Computed values

Calculations on Fe in place of Ti at the 180° domain wall on (110) in tetragonal PbTiO3 (with a and b clamped to SrTiO3, charge -1, defect at (0.5, 0.5, 0.5) of the non-polar parent's cell, one defect per 91 Å² of wall) with r2SCAN on r2SCAN+rVV10 geometries (remark: not checked against measurements; uncorrected for its images' field, which can attract the wall) yield a barrier for the wall to step through the defect (easier direction) of 0.156 eV, a barrier for the wall to step through the defect (harder direction) of 0.156 eV, a highest overall climb for the wall to pass the defect (easier direction) of 0.380 eV and a highest overall climb for the wall to pass the defect (harder direction) of 0.380 eV.